Calculated properties

## aqueous cleavage of the Si-Si bond of SiH2(OH)-SiH2CH3 (a cluster model of carbon-doped silicon) by OH⁻, associative attack at 1 molar etchant, with 3 more water molecules included explicitly
DLPNO-CCSD(T)/CBS//B3LYP-D4 plus ωB97M-V/SMD solvation results
remark: this method missed its lab check
Gibbs energy barrier at 25 °C (largest rise from the reactants or any minimum reached first): 63.0 kJ/mol
log10 of the Eyring rate per bond in s⁻¹ (25 °C, 1 mol/L of etchant): 1.8

## single gas-phase pair of neutral Li and Na atoms, zero of energy at infinitely separated atoms, lowest electronic state obtained
scalar-relativistic LDA results
remark: not checked against measurements
interaction energy (2 Å apart): -0.098 eV
interaction energy (2.2 Å apart): -0.506 eV
interaction energy (2.4 Å apart): -0.759 eV

## reaction Rh(cod)* + O* → Rh(cyclo[CH2CH2CHCHCH2CHCHCH])* + OH* on Rh(211), cod: 1,5-cyclooctadiene
optB88-vdW//rev-vdW-DF2 results
remark: this method puts whole depositions too far uphill
reaction energy (each species adsorbed separately): -0.24 eV

## cubic scandium trialuminide (space group Pm3̄m), (211)-oriented surface, outer planes as cut: AlSc/Al2/AlSc/Al2 at depths of 0.0/0.8/1.7/2.5 Å
r2SCAN+rVV10//rev-vdW-DF2 results
remark: not checked against measurements
surface energy (at mid-range chemical potentials): 1.70 J/m2